{"formula": "bixbyite (Ia-3) In₂O₃ with a hydroxylated (111) face carrying bridging OH at an areal density of 3.4 nm⁻²", "case": "surface O atom (bonded to In, and to Ta of the adsorbate; 0.3 Å above the adsorbate-free surface's top heavy atom) beside the adsorbed product of the step O-H* + Ta(NMe2)5 → O-Ta(NMe2)4* + HNMe2, surface coverage 0.56 nm⁻²", "xc": "r2SCAN+rVV10", "remark": "the product may have lower forms", "d(O–In) [angstrom]": 2.17, "O(surface)-Ta(adsorbate) bond distance [angstrom]": 1.82}